DFT results

| compound | space group | case | theory | lowest Γ-point phonon frequency excluding acoustic modes (imaginary reported as negative) [cm⁻¹] |
|---|---|---|---|---|
| YPb2 | Cmcm | +0.75% biaxial strain parallel to (100) | DFT-r2SCAN | 31.42 |